DFT results

Formula, Case, Method, Remark, Isotropic ¹⁷O hyperfine coupling [MHz], Principal ¹⁷O hyperfine value (smallest in size) [MHz], Principal ¹⁷O hyperfine value (middle in size) [MHz], Principal ¹⁷O hyperfine value (largest in size) [MHz]
amorphous In-Ga-O with In:Ga = 1:5, "O atom (neighbours Ga at 1.89 Å (which has 4 O), Ga at 1.92 Å (5 O), Ga at 2.07 Å (4 O); 2.68 Å from the defect) at an O vacancy with one H 3.3 Å away (charge 0; as H on metal; the missing O was bonded to 3 Ga; the metals nearest to the vacant site are Ga at 1.4 Å, Ga at 1.8 Å, Ga at 2.2 Å, Ga at 3.2 Å and Ga at 3.6 Å)", LAK on r2SCAN geometries, not checked against measurements; a learned potential made the glass; this form is never the stable one in HSE06, -82.0, -71.0, -71.0, -103